bare (100) face of W, one impact of a neutral 8 eV He atom, incident along the normal, on a line that passes 0.55 Å from W at the top and 1.49 Å from W 1.5 Å below the top, slab at 0 K, at the moment of the greatest force on the projectile / r2SCAN (remark: not checked against measurements; one trajectory, not a mean) / potential energy change ΔE_pot from the resting slab and far-off projectile 6.84 eV
initially clean buckled-dimer Si(100)-p(2×2) with 13.5 F atoms added per nm², one impact of a neutral 25 eV Ar atom, incident along the normal, aimed at a point 0.1 Å from the highest Si atom, on a line that passes 1.30 Å from F 0.8 Å above the top and 1.50 Å from F 0.6 Å above the top, slab at 0 K, at the moment of the greatest force on the projectile / RPBE on r2SCAN geometries (remark: not checked against measurements; one trajectory, not a mean) / potential energy change ΔE_pot from the resting slab and far-off projectile 13.52 eV
two-dimensional MoS2 monolayer, one impact of a neutral 15 eV Ar atom, incident along the normal, aimed at a point 0.1 Å from the highest atom, which is S, on a line that passes 0.10 Å from S at the top and 1.73 Å from Mo 1.6 Å below the top, slab at 0 K, at the moment of the greatest force on the projectile / RPBE on r2SCAN geometries (remark: not checked against measurements; one trajectory, not a mean) / potential energy change ΔE_pot from the resting slab and far-off projectile 7.86 eV
bare Pt(111), one impact of a neutral 6.8 eV Xe atom, incident at 45° from the normal, on a line that passes 1.40 Å from Pt at the top and 1.12 Å from Pt at the top, slab at 0 K, at the moment of the greatest force on the projectile / r2SCAN+rVV10 on r2SCAN geometries (remark: not checked against measurements; one trajectory, not a mean) / potential energy change ΔE_pot from the resting slab and far-off projectile 2.39 eV